KHI2 [I4/mcm], -1.5% biaxial strain in the (001) plane by DFT-PBEsol → calculated smallest direct gap 3.804 eV